Si: the Si(001) surface with 1 Cl, 3 Ge and 2 Si added, structure e6d4f8 by PBEsol → energy from the start -0.40 eV